{"compound": "V₄WMo₃O₂₂", "space_group": "Cc, No. 9", "system": "copper interstitial", "method": "r2SCAN meta-GGA", "remark": "may include the filling of a band", "binding energy of a single interstitial Cu atom [eV]": 0.09}
{"compound": "Ca3Y4S8", "space_group": "C2/m", "method": "HSE06 hybrid DFT", "calculated energy band gap [eV]": 0.00}
{"compound": "Hf₆Pb₄B₃", "space_group": "R3̄m, No. 166", "method": "r2SCAN meta-GGA", "calculated energy band gap [eV]": 0.00}
{"compound": "Ti7V2B6C5", "space_group": "Cmmm", "method": "r2SCAN meta-GGA", "G [GPa]": 210, "elastic modulus [GPa]": 496}